According to MACE-MPA-0 (machine-learned potential), Cu2NiSe3 [P-6m2] has a lowest zone-centre optic mode frequency (negative when imaginary) of -96.96 cm^-1.

At the SCAN level, SnHfO4 [No. 65] (uniaxial strain ∥ [010]: -1.5%) shows a lowest zone-centre optic mode frequency (negative when imaginary) of 112.5 cm^-1.

At the PET-OMAD-S (machine-learned potential) level, Nb2RuN3 [No. 189] shows a lowest zone-centre optic mode frequency (negative when imaginary) of -235.3 cm^-1.

At the PET-OMat-S (machine-learned potential) level, Ag3Mn [No. 65] (remark: not the ground state) shows a lowest zone-centre optic mode frequency (negative when imaginary) of 57.20 cm^-1.

According to PBE+D3(BJ), trigonal Te [No. 152] ((0001) in-plane biaxial strain of +1.6%) has a lowest zone-centre optic mode frequency (negative when imaginary) of 82.40 cm^-1.

According to DFT (PBE), a free-standing 2D crystal of ordered AlTe0.5Se0.5 (in the Ga2TeSe lattice) has a lowest zone-centre optic mode frequency (negative when imaginary) of 53.01 cm^-1.

At the optB88-vdW level, PbSiGe2 [No. 115] shows a lowest zone-centre optic mode frequency (negative when imaginary) of 48.27 cm^-1.

According to MACE-MPA-0 (machine-learned potential), Ga2InLuO6 [No. 146] has a lowest zone-centre optic mode frequency (negative when imaginary) of 122.8 cm^-1.

According to DFT (PBEsol), Sr2TiIrO6 [P4/mmm] has a lowest zone-centre optic mode frequency (negative when imaginary) of -64.86 cm^-1.

According to DFT (PBEsol), TlPI4 [No. 65] has a lowest zone-centre optic mode frequency (negative when imaginary) of -96.54 cm^-1.

At the GFN1-xTB (tight binding) level, ordered Ga0.75Al0.25N [No. 156] (under biaxial strain of +3% in the (0001) plane, other dimensions fixed) shows a lowest zone-centre optic mode frequency (negative when imaginary) of 71.75 cm^-1.

According to r2SCAN meta-GGA, ordered Ta0.25Nb0.75As0.5P0.5 [No. 25] has a lowest zone-centre optic mode frequency (negative when imaginary) of 77.41 cm^-1.